HSE run on HfO4Si (I41/amd, no. 141), substitutional P impurity at the Si site next to a Si-on-Hf antisite, charge 0, spin 1/2, about C1 symmetry, nucleus: Hf with 8 O at 2.11 to 2.26 Å, 6.21 Å from the atom with the most spin finished: N↑ − N↓ in the atom's Voronoi cell = 0.001 electrons, integrated d spin density inside the atomic PAW sphere = 0.001 electrons
rev-vdW-DF2 run on Me-amd elimination, SiI2N(C(CH3)(NCH3))(CH3)* → Me-amd* + SiI2*, on Ni/Si-terminated NiSi(010) (b < a < c axis convention), Me-amd: N,N'-dimethylacetamidinate (remark: not checked against measurements) finished: ΔE_rxn (species adsorbed separately) = -0.83 eV
TASK on r2SCAN geometries run on Zn2SnO4 (P4122) with Si/(Si+Zn) = 3.12% (7.7×10²⁰ cm⁻³), neutral dopants periodically arranged on sites of symmetry 2 with 4-fold oxygen coordination, undoped lattice constants from r2SCAN, SOC omitted (remark: not checked against measurements; another form is close in energy, and other methods may prefer it) finished: ΔE_VBM (doped minus undoped, host cores aligned) = -0.024 eV, unfolded spectral weight of the valence band maximum = 90 %, atom-projected weight of Si at the valence band edge EV = 0.0 %, ΔE_CBM (doped minus undoped, host cores aligned) = -0.170 eV, retained spectral weight at the conduction band minimum (CBM) = 97 %, fraction of the conduction band edge state on silicon = 0.9 %
r²SCAN run on an extra W atom in hydrogenated amorphous silicon carbonitride (SiCN:H) with 21% H, charge +2, mean over cells' lowest sites (remark: this method missed its lab check; the glass is a bond-switching model; the guest binds to a flaw of the glass in some cells) finished: dNN of W = 1.69 Å
r2SCAN molecular dynamics run on amorphous HfO2 with 6.7 OH per nm², recoil ejection of Hf(OH) from the surface, kick along the outward normal to the group Hf(OH) as a whole, which has 5 Hf-O bonds to the surface and whose Hf lies 3.64 Å below the highest atom, 1.19 nm² cell at 0 K (remark: not checked against measurements; a learned potential made the glass) finished: estimated outward kinetic energy of the ejected HfO(OH)3 after a recoil of 24.37 eV = 2.84 eV, estimated outward kinetic energy of the ejected HfO(OH)3 after a recoil of 28.14 eV = 5.80 eV
LAK on r2SCAN geometries run on a-In–Ga–Zn–O with cation ratio In:Ga:Zn = 1:4:1, O atom (bonded to 2 Ga and 1 Zn at 1.82 to 2.00 Å), quenched, defect-free, sample ID 5 (remark: such values missed their lab check; a learned potential made the glass) finished: ¹⁷O quadrupole coupling constant (C_Q) = 5.46 MHz
PBEsol on r2SCAN geometries run on AlRu (Pm-3m, no. 221), Ga diffusing by the vacancy mechanism, occupying the Al lattice site, associated with a missing Al atom (remark: not checked against measurements; a structure wasn't relaxed in its final electronic state; an upper bound; activation energies built on it missed their lab check) finished: activation energy for migration in three dimensions = 3.24 eV, highest transition-state energy among the impurity hops, referenced to the ground-state impurity–vacancy complex = 2.97 eV
r²SCAN run on a-In–Ga–Zn–O with cation ratio In:Ga:Zn = 1:3:6, Zn atom (neighbours O at 2.01, 2.02, 2.04 and 2.07 Å; H at 1.69 Å; nearest metal Ga at 2.76 Å; 1.69 Å from the defect) at interstitial H (charge -1; as H on metal; nearest metals Zn at 1.7 Å, Ga at 1.7 Å, Zn at 2.5 Å, Zn at 2.9 Å and Zn at 3.1 Å) (remark: not checked against measurements; a learned potential made the glass; usually not the lowest form at this charge; without the cell's charged background, about 0.2 eV higher per unit of positive charge; with the core hole its sign may differ) finished: Zn 1s BE shift (initial state only) vs. mean Zn BE of the defect-free film = -0.13 eV, initial-state zinc 1s core-electron binding energy minus that of the same atom without the defect = -0.39 eV
G0W0@ωB97X-D3(BJ)//ωB97X-D3(BJ) run on gaseous OsBr, name: osmium monobromide (remark: not checked against measurements) finished: vertical ionization energy from occupied level 7 (counted from the HOMO, degenerate levels as one) = 10.9 eV, vertical ionization energy from occupied level 8 (counted from the HOMO, degenerate levels as one) = 12.0 eV, vertical ionization energy from occupied level 9 (counted from the HOMO, degenerate levels as one) = 12.5 eV, vertical ionization energy from occupied level 10 (counted from the HOMO, degenerate levels as one) = 13.0 eV, vertical ionization energy from occupied level 11 (counted from the HOMO, degenerate levels as one) = 23.9 eV
PBE0-D3(BJ) on r2SCAN+rVV10 geometries run on a-LaAlO3, reaction Al-O + CH3OH → Al-OCH3 + H-O of one molecule with one Al-O bond, single representative site, bond length 1.75 Å, nearest neighbors 4 O for the attacked Al and 2 Al and 2 La for the leaving O, whose other bonds lie at 85°, 121° and 126° to the breaking bond (remark: barely checked against measurements; a learned potential made the glass; other bonds change too; probably about 0.2 eV too low, to judge by coupled cluster on molecules; the search is unsure in glasses with a metal; the attacked bond doesn't fully break; a higher saddle may lie on the way) finished: ΔE‡ (relative to the separated gas molecule and glass) = 2.85 eV
transition-state theory with Eckart tunneling on PW6B95-D3(BJ)//ωB97X-D3(BJ) run on SiHI2OCH3 + CH3OH → SiI2(OCH3)2 + H2 (gas-phase protonolysis) (remark: the same calculation in ωB97M-V missed its lab check on rates) finished: log₁₀ of the rate coefficient in cm³ molecule⁻¹ s⁻¹ at 100 °C in the high-pressure limit = -29.5, log₁₀ of the rate coefficient in cm³ molecule⁻¹ s⁻¹ at 200 °C in the high-pressure limit = -26.6, log₁₀ of the rate coefficient in cm³ molecule⁻¹ s⁻¹ at 300 °C in the high-pressure limit = -24.6, log₁₀ of the rate coefficient in cm³ molecule⁻¹ s⁻¹ at 400 °C in the high-pressure limit = -23.1
harmonic transition-state theory on rev-vdW-DF2 run on the reaction Al(acac)(CH3)2* → Al(CH3)2* + acac* on Ni(111), acac: acetylacetonate (remark: this method missed its lab check on barriers; DFT didn't follow the whole path) finished: log10 of the reverse rate coefficient in s⁻¹ per surface site at 300 °C, for unit coverages of the reacting species = 12.0, log₁₀ of the surface reaction probability per collision from the gas phase at 300 °C = -1.5
r2SCAN with semicore states run on a-In–Ga–Zn–O with cation ratio In:Ga:Zn = 3:2:1, O atom (bonded to 4 In at 2.09 to 2.36 Å), quenched, defect-free, sample ID 5 (remark: such values missed their lab check; a learned potential made the glass) finished: ¹⁷O quadrupole coupling constant (C_Q) = 1.31 MHz
GGA-PBEsol run on a single Mg adatom at an A step (with a square microfacet) of Pt(111) (remark: the same calculation in r2SCAN+rVV10 missed its lab check on barriers) finished: upper-terrace surface diffusion activation energy, hop mechanism = 0.125 eV, step-edge diffusion barrier (hopping along the step's foot) = 0.439 eV, step-descent barrier by hopping, from the upper step edge = 0.364 eV, ΔEES for the hopping mechanism, ETS(descent) − ETS(terrace) = 0.286 eV, push-out barrier for step descent, from the upper edge = 0.707 eV, Ehrlich–Schwoebel barrier for exchange (step-descent saddle energy minus terrace saddle energy) = 0.630 eV
DD-PBE0 on HSE06 geometries run on diamond cubic Si (Fd-3m, no. 227), substitutional Au dopant next to Fe at an interstitial site, charge +1, spin 1, about Cs symmetry, nucleus: Si with 4 Si at 2.34 to 2.36 Å, 5.93 Å from the atom with the most spin (remark: may be spin-contaminated) finished: N↑ − N↓ in the atom's Voronoi cell = -0.024 electrons
r2SCAN+rVV10 run on Ti(OiPr)4 adsorbed on Ge(100)-(2×1), with one OH and one H on each dimer, and every OH on the same side of the row, intact molecule, surface coverage 0.39 nm^-2 (remark: at best metastable, as a reacted form is lower in r2SCAN+rVV10) finished: E_def(surface) = 0.11 eV, deformation energy of the adsorbate = 0.46 eV, interaction energy of the deformed adsorbate and surface = -1.75 eV, nonlocal correlation contribution to the adsorption energy (dispersion) = -0.66 eV
r²SCAN run on Ta2N (P-3m1), free-standing 0.58 nm diameter [2-1-10] nanowire, 6 atoms per repeat, as Ta4N2 (remark: this method missed its lab check on elements' work functions; magnetic here, unlike the bulk, perhaps spuriously) finished: electron work function = 3.70 eV
rev-vdW-DF2//r2SCAN+rVV10 run on GaN(10-10), with one OH on each top Ga and one H on each top N, after replacing 1.0 OH per nm² by Cl, 0.99 nm² cell finished: vacuum-level shift ΔE_vac from the unmodified surface, with the slab-interior potential as reference = 0.25 eV
LDA run on monolayer PbGeSSe adopting the SnS structure, with Ge and Se located above Pb and S, diagonally polarized form, fully relaxed (remark: not checked against measurements) finished: relative energy E_rel with the polar configuration as reference = 3.84 meV per 4-atom cell
r2SCAN+rVV10 run on single Al adatom at a B-type step on Al(111) with 50% Ti in the edge row, at every other site (remark: this method missed its lab check on barriers; the slab's magnetism may be an artefact; the added element's arrangement is assumed) finished: step-edge diffusion barrier (hopping along the step's foot) = 0.347 eV, step-descent barrier by hopping, from the upper step edge = 0.380 eV, push-out barrier for step descent, from the upper edge = 0.009 eV
PBEsol on rescaled r2SCAN geometries run on PdSi (Pnma), free-standing 0.43 nm diameter [001] nanowire, 6 atoms per repeat, as Pd3Si3 (remark: not checked against measurements; partly reconstructed from the ideal cut) finished: formation energy per atom relative to the parent bulk crystal at 0 K = 1.521 eV per atom, excess energy normalized by the nominal surface area at 0 K = 1.79 J m⁻²
RPBE//rev-vdW-DF2 run on AlH3(N(CH3)3) adsorbed on Al-terminated Al3Ta(110) precovered with 8.6 CH3O per nm², 1.4 nm² surface supercell (remark: the same calculation in rev-vdW-DF2 missed its lab check on clean surfaces; an adsorbed state may be short-lived; it may split as it lands; the layer has a lower arrangement that the search missed) finished: adsorption energy E_ads (negative = bound) = 0.17 eV
r2SCAN + T-matrix and Boltzmann transport run on GaInO4Zn (R3m, no. 160), substitutional Mg impurity at the In site, ordered host, 1×10²⁰ defects per cm³ in charge state -1, at 300 K, within the RTA, excluding free-carrier scattering (remark: this method missed its lab check on dopants that give free carriers; the defect's scattering is probably a little low; the real, disordered material conducts heat much less well) finished: cutoff phonon mean free path for 50% accumulation of κ_lat = 180 nm
rev-vdW-DF2 run on a single H adatom on monolayer MoTe2 (remark: the same calculation in r2SCAN+rVV10 missed its lab check on barriers; the program warned about an electronic state) finished: ΔE_hop, easy direction = 1.122 eV